DFT results

Q: What does r2SCAN+rVV10 give for TiAlN2(110) (P4/mmm) [rock salt (100)] grown on boron suboxide (10-11) (R-3m) (remark: this method failed a lab check: work of separation)?
A: The W_sep is 2.66 J/m².

Q: What does r2SCAN+rVV10 with HSE06 band edges give for a rhodium monotelluride (10-10) (P6_3/mmc) contact on barium titanate (11-20) (R3m) (remark: this method failed a lab check: a barrier's change between two metals on one substrate)?
A: The Schottky barrier to the conduction band is 1.80 eV and the Schottky barrier to the valence band is 1.87 eV.

Task: estimate the HSE06+SOC result for an Al0.75Ga0.25As0.5625P0.4375/In0.25Al0.75As0.3125P0.6875 heterostructure grown on In0.25Al0.75P(001).
Answer: conduction band offset of In0.25Al0.75As0.3125P0.6875 with respect to Al0.75Ga0.25As0.5625P0.4375 -0.0773 eV, valence band offset of Al0.75Ga0.25As0.5625P0.4375 with respect to In0.25Al0.75As0.3125P0.6875 0.0428 eV, calculated band gap of Al0.75Ga0.25As0.5625P0.4375 2.03 eV and calculated band gap of In0.25Al0.75As0.3125P0.6875 2.00 eV

Q: What does r2SCAN+rVV10 give for lead titanate (110) (Pm-3m) grown on copper gallium sulfide (101) (I-42d)?
A: The W_sep is 0.885 J/m², the shortest film–substrate distance is 1.86 Å and the interfacial dipole shift is -1.68 eV.

Q: What does HSE06 with r2SCAN's spin-orbit shift give for SnSb2Te4/tin diselenide bilayer (remark: unreliable, as it has next to no gap)?
A: The calculated band gap of SnSe2 is 1.45 eV and the calculated band gap of SnSb2Te4 is 0.585 eV.

Q: What does r2SCAN+rVV10 give for silver(100) (Fm-3m) grown on BeO2H2(011) (P2_12_12_1), fit 3?
A: The shortest film–substrate distance is 2.34 Å and the interfacial dipole shift is 1.07 eV.

Task: estimate the r2SCAN+rVV10 result for osmium(0001) (P6_3/mmc) grown on arsenic trisulfide (010) (P2_1/c).
Answer: shortest film–substrate distance 2.26 Å and interfacial dipole shift 0.430 eV

Task: estimate the r2SCAN+rVV10 result for Pbca PdS2(001) on Fd-3m Ge(110), fit 2.
Answer: W_sep 0.508 J/m², shortest film–substrate distance 2.26 Å and interfacial dipole shift 0.199 eV

Task: estimate the r2SCAN+rVV10 result for dysprosium dihydride (110) (Fm-3m) grown on hafnium trisulfide (001) (P2_1/m).
Answer: shortest film–substrate distance 2.67 Å and interfacial dipole shift -3.13 eV

Q: What does r2SCAN+rVV10 give for TaRuSb(110) (F-43m) grown on indium phosphide (110) (F-43m)?
A: The W_sep is 2.23 J/m², the shortest film–substrate distance is 2.35 Å and the interfacial dipole shift is 0.253 eV.

Q: What does r2SCAN+rVV10 give for P63/mmc WSe2(0001) on P-3m1 La2O3(0001)?
A: The W_sep is 0.352 J/m², the shortest film–substrate distance is 3.24 Å and the interfacial dipole shift is -0.0161 eV.

Q: What does r2SCAN+rVV10 give for lanthanum monosulfide (100) (Fm-3m) grown on tungsten disulfide (0001) (P6_3/mmc) (remark: this method failed a lab check: work of separation)?
A: The W_sep is 0.717 J/m².

Q: What does r2SCAN+rVV10 give for lanthanum nitride (100) (Fm-3m) grown on bismuth vanadate (010) (C2/c)?
A: The W_sep is 1.11 J/m², the shortest film–substrate distance is 2.54 Å and the interfacial dipole shift is -2.38 eV.

Task: estimate the r2SCAN+rVV10 with HSE06 band edges result for a thallium indium diselenide (211) (I4/mcm)/magnesium germanium arsenide (001) (I-42d) junction.
Answer: valence band offset of TlInSe2 with respect to MgGeAs2 -0.288 eV and conduction band offset of TlInSe2 with respect to MgGeAs2 -0.853 eV

Task: estimate the r2SCAN+rVV10 with HSE06 band edges result for a zinc oxide (10-10) (P6_3mc)/scandium tantalate (010) (P2/c) junction.
Answer: valence band offset of ZnO with respect to ScTaO4 1.15 eV and conduction band offset of ZnO with respect to ScTaO4 -2.12 eV

Task: estimate the r2SCAN+rVV10 result for SrMg(111) (Pm-3m) grown on InGa3N4(010) (Cm) [wurtzite (11-20)].
Answer: shortest film–substrate distance 2.01 Å and interfacial dipole shift -1.33 eV

Q: What does r2SCAN+rVV10 with HSE06 band edges give for a NdRhO3(011) (Pnma)/potassium phosphide (0001) (P6_3/mmc) junction (remark: 4f levels left out)?
A: The valence band offset of NdRhO3 with respect to K3P is -0.560 eV and the conduction band offset of NdRhO3 with respect to K3P is 0.830 eV.

Task: estimate the HSE06+SOC result for a gallium antimonide/In0.0625Ga0.9375As0.3125Sb0.6875 heterostructure grown on GaSb(001).
Answer: conduction band offset of In0.0625Ga0.9375As0.3125Sb0.6875 with respect to GaSb -0.328 eV, valence band offset of GaSb with respect to In0.0625Ga0.9375As0.3125Sb0.6875 0.0401 eV, calculated band gap of GaSb 0.589 eV and calculated band gap of In0.0625Ga0.9375As0.3125Sb0.6875 0.301 eV

Task: estimate the r2SCAN+rVV10 with HSE06 band edges result for P63/mmc PtSn(10-10) on C2/m Sc2Si2O7(010) (remark: this method failed a lab check: a barrier's change between two metals on one substrate).
Answer: Schottky barrier to the conduction band 2.18 eV and Schottky barrier to the valence band 4.21 eV

Task: estimate the r2SCAN+rVV10 with HSE06 band edges result for a copper gallium oxide (01-12) (R-3m)/cadmium sulfide (110) (F-43m) junction, fit 2.
Answer: valence band offset of CuGaO2 with respect to CdS 0.926 eV and conduction band offset of CuGaO2 with respect to CdS 1.26 eV

Q: What does a dielectric-dependent hybrid+SOC give for a KNb0.5Sb0.5O3/strontium stannate heterostructure grown on KNbO3(001)?
A: The valence band offset of KNb0.5Sb0.5O3 with respect to SrSnO3 is 0.273 eV, the calculated band gap of KNb0.5Sb0.5O3 is 4.42 eV and the calculated band gap of SrSnO3 is 4.49 eV.

Q: What does r2SCAN+rVV10 give for the tantalum(110)/titanium dioxide (101) (anatase type) interface?
A: The equilibrium interface separation d_eq is 1.47 Å.

Q: What does r2SCAN+rVV10 give for neodymium(0001) (P6_3/mmc) grown on ScAlCO(11-20) (R-3m) (remark: this method failed a lab check: work of separation)?
A: The W_sep is 2.20 J/m².

Q: What does r2SCAN+rVV10 with HSE06 band edges give for a RbHoS2(10-14) (R-3m)/gallium arsenide (110) (F-43m) junction, fit 3 (remark: 4f levels left out)?
A: The valence band offset of RbHoS2 with respect to GaAs is -1.30 eV and the conduction band offset of RbHoS2 with respect to GaAs is 0.549 eV.